DFT results

When Hf2SrBaO6 (space group P4/mmm) (biaxially strained by -1.6% in the (110) plane) is calculated with PBEsol, the strain normal to the (110) plane is 1.097 %.
When AlScN2 (space group P4/mmm) (biaxially strained by +1% in the (110) plane) is calculated with PBE, the strain normal to the (110) plane is -0.638 %.
We ran PBE on gamma-Nb4N3 (space group I4/mmm) (biaxially strained by -1.5% in the (110) plane) and found that its strain normal to the (110) plane is 1.208 %.
We ran PBEsol on MnFeCo6 (space group P4/mmm) (+0.8% biaxial strain in the (110) plane) (remark: doubtful) and found that its strain normal to the (110) plane is -0.409 %.
When stannous fluoride (SnF2) (space group P4_12_12) (biaxially strained by +1% in the (110) plane) is calculated with PBE, the strain normal to the (110) plane is -0.093 %.
We ran PBEsol on Cu2TaYSi4 (space group P4mm) (biaxially strained by +1.6% in the (110) plane) and found that its strain normal to the (110) plane is -0.858 %.
We ran PBE on Mn2FeCo (space group P4mm) (-0.75% biaxial strain in the (110) plane) and found that its strain normal to the (110) plane is 0.502 %.
We ran r2SCAN on TaNb2W4Al (space group P4/mmm) (+1.2% biaxial strain in the (110) plane) and found that its strain normal to the (110) plane is -1.274 %.
We ran PBEsol on alpha-cristobalite germanium dioxide (space group P4_12_12) (biaxially strained by -1.6% in the (110) plane) and found that its strain normal to the (110) plane is 0.936 %.
We ran PBEsol on CrTiN2 (space group P4/mmm) (biaxially strained by +2.4% in the (110) plane) and found that its strain normal to the (110) plane is -0.979 %.
When Cu3Ba2LuO6 (space group P4/mmm) (biaxially strained by +2% in the (110) plane) is calculated with r2SCAN, the strain normal to the (110) plane is -1.030 %.
We ran PBEsol on ZrHfSi2O8 (space group I-4m2) (biaxially strained by -1% in the (110) plane) and found that its strain normal to the (110) plane is 1.190 %.
We ran PBEsol on TiZrN2 (space group P4/mmm) (biaxially strained by -1% in the (110) plane) and found that its strain normal to the (110) plane is 0.367 %.
When Ti3ZnLa2O10 (space group I-4m2) (biaxially strained by +1.6% in the (110) plane) is calculated with PBE, the strain normal to the (110) plane is -1.162 %.
We ran PBE on Zn2STe (space group P-4m2) (biaxially strained by -0.75% in the (110) plane) and found that its strain normal to the (110) plane is 0.816 %.
We ran PBE on RbCs2F3 (space group I4/mmm) (biaxially strained by +2.4% in the (110) plane) and found that its strain normal to the (110) plane is -1.389 %.
We ran PBE on VTiO4 (space group I-4m2) (biaxially strained by -1% in the (110) plane) and found that its strain normal to the (110) plane is 1.055 %.
We ran PBEsol on AlInSc3N5 (space group I4mm) (biaxially strained by +1% in the (110) plane) and found that its strain normal to the (110) plane is -0.633 %.
We ran PBE on Ba2ZrPbO6 (space group P4/mmm) (-0.5% biaxial strain in the (110) plane) and found that its strain normal to the (110) plane is 0.311 %.
We ran LDA on Al2GaAs3 (space group I-4m2) (+1% biaxial strain in the (110) plane) and found that its strain normal to the (110) plane is -1.002 %.
We ran PBEsol on MnNa2GeS4 (space group I-42m) (biaxially strained by -1.2% in the (110) plane) and found that its strain normal to the (110) plane is 0.917 %.
We ran LDA on potassium bifluoride (KHF2) (space group I4/mcm) (biaxially strained by +1.2% in the (110) plane) and found that its strain normal to the (110) plane is -0.786 %.
We ran PBE on Ti2WHfO8 (space group P-4m2) (biaxially strained by +3% in the (110) plane) and found that its strain normal to the (110) plane is -3.164 %.
When bct tin (space group I4/mmm) (biaxially strained by +1.2% in the (110) plane) is calculated with r2SCAN, the strain normal to the (110) plane is -1.536 %.
When AlInSb2 (space group P-4m2) (biaxially strained by +2% in the (110) plane) is calculated with PBEsol, the strain normal to the (110) plane is -2.118 %.
We ran PBE on Ga2Pt2Y (space group I4/mmm) (biaxially strained by -4.5% in the (110) plane) and found that its strain normal to the (110) plane is 11.06 %.
We ran PBE on W7Na (space group P-4m2) (biaxially strained by +1.5% in the (110) plane) and found that its strain normal to the (110) plane is -1.649 %.
When Al2NiCo (space group P4/mmm) (biaxially strained by -1.2% in the (110) plane) is calculated with PBE, the strain normal to the (110) plane is 1.790 %.
When TiHfPb2O6 (space group P4mm) (biaxially strained by -0.8% in the (110) plane) is calculated with PBEsol, the strain normal to the (110) plane is 0.565 %.
We ran PBEsol on Fe3VN (space group P4/mmm) (biaxially strained by -1.5% in the (110) plane) (remark: doubtful) and found that its strain normal to the (110) plane is 1.104 %.
When MoGaAs (space group I4mm) (-1.6% biaxial strain in the (110) plane) is calculated with PBEsol, the strain normal to the (110) plane is 0.609 %.
We ran LDA on Hg2CdMg2Te5 (space group I-4m2) (biaxially strained by -3% in the (110) plane) and found that its strain normal to the (110) plane is 4.002 %.